Sr₃(BO₃)As (P6₃/mmc)
functional: DFT (r2SCAN)
root-mean-square displacement of Sr along one axis at 298 K: 0.090 Å
root-mean-square displacement of B along one axis at 298 K: 0.078 Å
root-mean-square displacement of As along one axis at 298 K: 0.095 Å
root-mean-square displacement of O along one axis at 298 K: 0.093 Å

GaAlO₃ (R32)
functional: DFT (r2SCAN)
root-mean-square displacement of Ga along one axis at 298 K: 0.057 Å
root-mean-square displacement of Al along one axis at 298 K: 0.057 Å
root-mean-square displacement of O along one axis at 298 K: 0.061 Å

HgAl2S4 (Fd-3m)
functional: DFT (r2SCAN)
root-mean-square displacement of Hg along one axis at 298 K: 0.113 Å
root-mean-square displacement of Al along one axis at 298 K: 0.093 Å
root-mean-square displacement of S along one axis at 298 K: 0.086 Å

CaGaAlSe4 (P4/nbm)
functional: r2SCAN+rVV10
root-mean-square displacement of Ca along one axis at 298 K: 0.131 Å
root-mean-square displacement of Ga along one axis at 298 K: 0.100 Å
root-mean-square displacement of Al along one axis at 298 K: 0.103 Å
root-mean-square displacement of Se along one axis at 298 K: 0.104 Å

MgNb₂S₄ (Pnnm)
functional: DFT (r2SCAN)
root-mean-square displacement of Mg along one axis at 298 K: 0.088 Å
root-mean-square displacement of Nb along one axis at 298 K: 0.060 Å
root-mean-square displacement of S along one axis at 298 K: 0.071 Å

BaSr₂S₃ (Immm)
functional: r2SCAN+rVV10
root-mean-square displacement of Ba along one axis at 298 K: 0.093 Å
root-mean-square displacement of Sr along one axis at 298 K: 0.095 Å
root-mean-square displacement of S along one axis at 298 K: 0.098 Å

CuRhSnS4 (Imma)
functional: DFT (r2SCAN)
root-mean-square displacement of Cu along one axis at 298 K: 0.107 Å
root-mean-square displacement of Rh along one axis at 298 K: 0.063 Å
root-mean-square displacement of Sn along one axis at 298 K: 0.079 Å
root-mean-square displacement of S along one axis at 298 K: 0.076 Å

Cs3ZnCl5 (I4/mcm)
functional: r2SCAN+rVV10
root-mean-square displacement of Cs along one axis at 298 K: 0.163 Å
root-mean-square displacement of Zn along one axis at 298 K: 0.148 Å
root-mean-square displacement of Cl along one axis at 298 K: 0.175 Å

PrBi₂O₄I (P4/mmm)
functional: DFT (r2SCAN)
root-mean-square displacement of Pr along one axis at 298 K: 0.079 Å
root-mean-square displacement of Bi along one axis at 298 K: 0.081 Å
root-mean-square displacement of O along one axis at 298 K: 0.088 Å
root-mean-square displacement of I along one axis at 298 K: 0.121 Å

Ba₂Ag₂TeSeF₂ (P4mm)
functional: DFT (r2SCAN)
root-mean-square displacement of Ag along one axis at 298 K: 0.166 Å
root-mean-square displacement of Ba along one axis at 298 K: 0.105 Å
root-mean-square displacement of Te along one axis at 298 K: 0.113 Å
root-mean-square displacement of Se along one axis at 298 K: 0.116 Å
root-mean-square displacement of F along one axis at 298 K: 0.118 Å

Sr₂Cu(OH)₆ (P2₁/c)
functional: DFT (r2SCAN)
root-mean-square displacement of Sr along one axis at 298 K: 0.092 Å
root-mean-square displacement of Cu along one axis at 298 K: 0.090 Å
root-mean-square displacement of O along one axis at 298 K: 0.106 Å
root-mean-square displacement of H along one axis at 298 K: 0.154 Å

CaSeO₃ (Pnma)
functional: DFT (r2SCAN)
root-mean-square displacement of Ca along one axis at 298 K: 0.093 Å
root-mean-square displacement of Se along one axis at 298 K: 0.086 Å
root-mean-square displacement of O along one axis at 298 K: 0.105 Å

ordered HfSe₀.₅S₁.₅ (P3̄m1)
functional: r2SCAN+rVV10
root-mean-square displacement of Hf along one axis at 298 K: 0.094 Å
root-mean-square displacement of Se along one axis at 298 K: 0.091 Å
root-mean-square displacement of S along one axis at 298 K: 0.091 Å

L12 PdCu₃ (Pm3̄m)
functional: DFT (r2SCAN)
root-mean-square displacement of Pd along one axis at 298 K: 0.073 Å
root-mean-square displacement of Cu along one axis at 298 K: 0.083 Å

K₂PdCl₄ (P4/mmm)
functional: r2SCAN+rVV10
root-mean-square displacement of K along one axis at 298 K: 0.156 Å
root-mean-square displacement of Pd along one axis at 298 K: 0.130 Å
root-mean-square displacement of Cl along one axis at 298 K: 0.150 Å

La₂CoCrO₆ (R3̄)
functional: r2SCAN+U
root-mean-square displacement of La along one axis at 298 K: 0.068 Å
root-mean-square displacement of Co along one axis at 298 K: 0.050 Å
root-mean-square displacement of Cr along one axis at 298 K: 0.053 Å
root-mean-square displacement of O along one axis at 298 K: 0.083 Å

PrCrO3 (Pnma)
functional: r2SCAN+U
root-mean-square displacement of Pr along one axis at 298 K: 0.066 Å
root-mean-square displacement of Cr along one axis at 298 K: 0.053 Å
root-mean-square displacement of O along one axis at 298 K: 0.075 Å

RbLa2NbO6 (C2/m)
functional: DFT (r2SCAN)
root-mean-square displacement of Rb along one axis at 298 K: 0.103 Å
root-mean-square displacement of La along one axis at 298 K: 0.072 Å
root-mean-square displacement of Nb along one axis at 298 K: 0.066 Å
root-mean-square displacement of O along one axis at 298 K: 0.091 Å

YAu₂ (I4/mmm)
functional: DFT (r2SCAN)
root-mean-square displacement of Y along one axis at 298 K: 0.080 Å
root-mean-square displacement of Au along one axis at 298 K: 0.098 Å

CaAu₂O₄ (I4₁/a)
functional: DFT (r2SCAN)
root-mean-square displacement of Ca along one axis at 298 K: 0.085 Å
root-mean-square displacement of Au along one axis at 298 K: 0.063 Å
root-mean-square displacement of O along one axis at 298 K: 0.081 Å

CuGeO₃ (R3̄)
functional: DFT (r2SCAN)
root-mean-square displacement of Cu along one axis at 298 K: 0.089 Å
root-mean-square displacement of Ge along one axis at 298 K: 0.083 Å
root-mean-square displacement of O along one axis at 298 K: 0.109 Å

CuMnAsS₄ (Imma)
functional: DFT (r2SCAN)
root-mean-square displacement of Cu along one axis at 298 K: 0.106 Å
root-mean-square displacement of Mn along one axis at 298 K: 0.085 Å
root-mean-square displacement of As along one axis at 298 K: 0.108 Å
root-mean-square displacement of S along one axis at 298 K: 0.093 Å

Ba₃MnHf₂O₉ (P3̄m1)
functional: r2SCAN+U
root-mean-square displacement of Ba along one axis at 298 K: 0.071 Å
root-mean-square displacement of Mn along one axis at 298 K: 0.052 Å
root-mean-square displacement of Hf along one axis at 298 K: 0.052 Å
root-mean-square displacement of O along one axis at 298 K: 0.077 Å

K₂Al(SO₄)F₃ (Pbcn)
functional: DFT (r2SCAN)
root-mean-square displacement of K along one axis at 298 K: 0.142 Å
root-mean-square displacement of Al along one axis at 298 K: 0.091 Å
root-mean-square displacement of S along one axis at 298 K: 0.099 Å
root-mean-square displacement of O along one axis at 298 K: 0.127 Å
root-mean-square displacement of F along one axis at 298 K: 0.117 Å